DFT results

According to PBE, TiWO₅ [I4mm, No. 107] has an enthalpy of formation of -2.42 eV atom⁻¹.

According to PBEsol, InAlP₂ [P3m1, No. 156] (remark: without LO-TO splitting) has a highest optical phonon frequency at Γ of 411 cm⁻¹.

At the SevenNet-0 (machine-learned potential) level, PtZnSi2 [P-3m1] shows a mean atomic volume of 17.0 Å³/atom.

According to LAK, TiPtSi [Pnma, No. 62] (remark: doubtful: it includes the strain energy of another functional's geometry) has an enthalpy of formation of -1.02 eV atom⁻¹.